Simulation summary

At the r2SCAN meta-GGA level, Ni₂Pt₃ [R3̄m] shows a bulk modulus K of 231 GPa.

According to r2SCAN meta-GGA, DyBi₂O₄Br [P4/mmm] has a bulk modulus K of 75 GPa.

At the r2SCAN+rVV10 level, Ca₃TeSe₂ [Immm] shows a bulk modulus K of 49 GPa.

According to r2SCAN meta-GGA, YOs₂Si₂ [I4/mmm] has a bulk modulus K of 176 GPa.

At the r2SCAN+rVV10 level, Y(OH)₂I [P2₁/m] shows a bulk modulus K of 40 GPa.

According to r2SCAN meta-GGA, Ba₁₀(PO₄)₆S [P3̄] has a bulk modulus K of 66 GPa.

According to r2SCAN meta-GGA, CdSO₃ [R3̄] has a bulk modulus K of 58 GPa.

At the r2SCAN meta-GGA level, Nb₂RuIr₃ [Cmmm] shows a bulk modulus K of 302 GPa.

At the r2SCAN meta-GGA level, SrSc₄Cu₅ [P4/mmm] shows a bulk modulus K of 77 GPa.

According to r2SCAN meta-GGA, Ni2PtB [Cmcm] has a bulk modulus K of 245 GPa.

At the r2SCAN meta-GGA level, AgZnAl [P3m1] shows a bulk modulus K of 97 GPa.

At the r2SCAN+rVV10 level, NbI₃ [C2/m] shows a bulk modulus K of 14 GPa.

According to r2SCAN+rVV10, SnTe₂ [P3̄m1] has a bulk modulus K of 25 GPa.

According to r2SCAN+rVV10, Ca₂Bi₁₀O₁₇ [P1] has a bulk modulus K of 41 GPa.

At the r2SCAN meta-GGA level, Sc8PSe3S3 [R-3m] shows a bulk modulus K of 86 GPa.

At the r2SCAN meta-GGA level, SrLaCu2Si2 [P-3m1] shows a bulk modulus K of 72 GPa.

At the r2SCAN meta-GGA level, PrOs2Si2 [I4/mmm] shows a bulk modulus K of 151 GPa.

At the r2SCAN+rVV10 level, Ta2PtSe2S4 [C2/m] shows a bulk modulus K of 45 GPa.

At the r2SCAN meta-GGA level, ScB9N [R-3m] shows a bulk modulus K of 233 GPa.

According to r2SCAN+rVV10, Sr₂CoIr [R3m] has a bulk modulus K of 36 GPa.

According to r2SCAN meta-GGA, Hf₃Pd₄P₃ [Pnma] has a bulk modulus K of 184 GPa.

According to r2SCAN meta-GGA, Ag2CuSiSe4 [I-4] has a bulk modulus K of 61 GPa.

According to r2SCAN meta-GGA, La₂Cu₄Ga₃Si [P4̄m2] has a bulk modulus K of 97 GPa.

According to r2SCAN+rVV10, Tl3AgTe2 [P21/c] has a bulk modulus K of 30 GPa.